{"compound": "dimerized Si0.5Ge0.5(100) (2×1) with one H adsorbed on every dimer atom", "system": "recoil ejection of SiH from the surface, kick 25° from the outward normal at a random open azimuth to the group SiH as a whole, which has 3 Si-Ge bonds to the surface and whose Si lies 1.47 Å below the highest atom, 1.22 nm² cell at 0 K, one trajectory after a recoil of 8.095 eV", "method": "r2SCAN molecular dynamics", "spin magnetic moment within the atom-centered spheres of the SiH at 8.74 fs into the trajectory [Bohr magnetons]": 0.00, "spin magnetic moment within the atom-centered spheres of the SiH at 16.92 fs into the trajectory [Bohr magnetons]": 0.00, "spin magnetic moment within the atom-centered spheres of the SiH at 29.1 fs into the trajectory [Bohr magnetons]": 0.00, "spin magnetic moment within the atom-centered spheres of the SiH at 45.59 fs into the trajectory [Bohr magnetons]": 0.00, "spin magnetic moment within the atom-centered spheres of the SiH at 68.07 fs into the trajectory [Bohr magnetons]": 0.18, "spin magnetic moment within the atom-centered spheres of the SiH at 100.56 fs into the trajectory [Bohr magnetons]": 0.25}
{"compound": "H/Si(100)-(2×1) (two H per dimer, one on each atom)", "system": "recoil ejection of SiH from the surface, kick 25° from the outward normal at a random open azimuth to the group SiH as a whole, which has 3 Si-Si bonds to the surface and whose Si lies 1.39 Å below the highest atom, 1.18 nm² cell at 0 K, one trajectory after a recoil of 9.44 eV", "method": "r2SCAN molecular dynamics", "spin magnetic moment within the atom-centered spheres of the SiH at 8.13 fs into the trajectory [Bohr magnetons]": 0.00, "spin magnetic moment within the atom-centered spheres of the SiH at 15.65 fs into the trajectory [Bohr magnetons]": 0.00, "spin magnetic moment within the atom-centered spheres of the SiH at 26.82 fs into the trajectory [Bohr magnetons]": 0.00, "spin magnetic moment within the atom-centered spheres of the SiH at 39.85 fs into the trajectory [Bohr magnetons]": 0.00, "spin magnetic moment within the atom-centered spheres of the SiH at 60.15 fs into the trajectory [Bohr magnetons]": 0.14, "spin magnetic moment within the atom-centered spheres of the SiH at 88.4 fs into the trajectory [Bohr magnetons]": 0.22}